According to RPBE on r²SCAN geometries, Zn at the Mo position (Zn_Mo) in molybdenum mononitride (MoN) (Pnma) (chemical-potential range limited by precipitation of the pure elements or by vacancies forming spontaneously, without other compounds as competing phases) (remark: not checked against measurements; the perfect host can distort, which makes this less sure) has a heat of solution of bulk zinc at the Mo-rich limit of 1.43 eV and a heat of solution of bulk zinc at the N-rich limit of 0.99 eV. At the PBEsol on r²SCAN geometries level, an extra tungsten atom in amorphous hydrogenated silicon carbide (a-SiC:H) with H content of 42% (defect charge +1, E_F at mid-gap, mean over cells (lowest-energy site in each)) (remark: not checked against measurements; the glass is a bond-switching model; an electronic state is unsure) shows an insertion energy relative to bulk W of 3.88 eV and a dissolution energy with respect to a free W atom of -5.27 eV. According to r2SCAN, an In atom inserted into amorphous WSi2 (geometry-optimized from the largest cavities, site average) (remark: not checked against measurements; a learned potential made the glass) has an insertion energy relative to bulk In of 1.24 eV. According to PBEsol on r²SCAN geometries, Ge at the Mo position (Ge_Mo) in trimolybdenum silicide (Mo3Si) (Pm-3n) (chemical-potential range limited by precipitation of the pure elements or by vacancies forming spontaneously, without other compounds as competing phases) (remark: not checked against measurements) has a heat of solution of bulk germanium at the Mo-rich limit of 1.91 eV and a heat of solution of bulk germanium at the Si-rich limit of 1.42 eV. According to r²SCAN+rVV10 on rescaled r²SCAN geometries, a B interstitial (B_i) in niobium (Nb) (Im-3m) (energetically favored site, boron surrounded by 6 Nb, supplied by B2H6 decomposition giving off H2) (remark: the same calculation in r2SCAN missed its lab check on heats of solution) has a solution energy E_sol excluding zero-point energy of 0.00 eV and an E_sol incl. r2SCAN ZPE of -0.33 eV. At the r²SCAN+rVV10 on r²SCAN geometries level, an added cobalt atom in sp²-hybridized amorphous BN (defect charge +2, E_F at mid-gap, mean over cells (lowest-energy site in each)) (remark: not checked against measurements; the glass is a bond-switching model; the glass settled further in some cells) shows an insertion energy relative to bulk Co of 2.17 eV and a dissolution energy with respect to a free Co atom of -2.72 eV. According to r2SCAN, Be on B's site in ZrB2 (P6/mmm) (remark: not checked against measurements; may not be converged with the cell's size) has a solution energy of Be relative to bulk Be and bulk B of 0.85 eV. According to RPBE on r²SCAN geometries, an Ir interstitial (Ir_i) in zirconium carbide (ZrC) (Fm-3m) (remark: not checked against measurements; it pushes an atom of C off its site) has a heat of solution of Ir from bulk iridium of 6.72 eV. According to r2SCAN, an Sb atom inserted into amorphous Ru46W28N26 (geometry-optimized from the largest cavities, site average) (remark: not checked against measurements; a learned potential made the glass; an estimate, as the glass settled further at some sites) has an insertion energy relative to bulk Sb of 0.87 eV. At the PBEsol on r²SCAN geometries level, Mg at the Au position (Mg_Au) in purple plague (AuAl2) (Fm-3m) (chemical-potential range limited by precipitation of the pure elements or by vacancies forming spontaneously, without other compounds as competing phases) (remark: not checked against measurements) shows a heat of solution of bulk magnesium at the Au-rich limit of 3.08 eV and a heat of solution of bulk magnesium at the Al-rich limit of 1.73 eV. According to PBEsol on r²SCAN geometries, an extra Ga atom in amorphous La2O3 (charge +1, Fermi level at mid-gap, mean over cells' lowest sites) (remark: not checked against measurements; a learned potential made the glass; the glass settled further in some cells; charge or spin leaves the guest in some cells; this method may prefer other sites) has an insertion energy relative to bulk Ga of -0.35 eV and a dissolution energy with respect to a free Ga atom of -3.41 eV. According to optB86b-vdW on r²SCAN geometries, Be at the Pd position (Be_Pd) in palladium silicide (Pd2Si) (P-62m) (energetically preferred site among the inequivalent ones) (remark: not checked against measurements) has a solution energy of Be relative to bulk Be and bulk Pd of 1.11 eV. At the r2SCAN level, an Ga atom inserted into amorphous Ti38B25N37 (geometry-optimized from the largest cavities, site average) (remark: not checked against measurements; a learned potential made the glass) shows an insertion energy relative to bulk Ga of 1.15 eV. According to r2SCAN, V on W's site in WC (P-6m2) (rich limits set by the pure elements or spontaneous vacancies, ignoring other compounds) (remark: not checked against measurements) has a heat of solution of bulk vanadium at the W-rich limit of 0.07 eV and a heat of solution of bulk vanadium at the C-rich limit of -0.39 eV. At the PBEsol on rescaled r²SCAN geometries level, interstitial Ar in HfN (Fm-3m) (most stable site, Ar takes a site of N and pushes that atom out, Ar next to 4 N and 6 Hf, host N displaced off the lattice sites, Ar taken from Ar gas) (remark: not checked against measurements; the small cell strains the interstitial, raising its energy) shows a solution energy E_sol excluding zero-point energy of 13.54 eV and an E_sol incl. r2SCAN ZPE of 13.61 eV. According to HSE06 on r²SCAN geometries, an La atom inserted into amorphous Zn2SiO4 (defect charge +3, E_F at mid-gap, mean over cells (lowest-energy site in each)) (remark: not checked against measurements; a learned potential made the glass) has a dissolution energy with respect to a free La atom of -11.27 eV.